- Nb4O5 [Cmmm], (010) surface: DFT-r2SCAN (remark: on (010), next to Nb) ΔE‡_diss from H2(g) (r²SCAN) 0.769 eV, r2SCAN activation energy for dissociation of adsorbed H2 0.97 eV, TS energy for H2 bond scission calculated with the r2SCAN meta-GGA 0.77 eV, H2 dissociated-state energy with the fragments next to each other (r2SCAN meta-GGA) 0.66 eV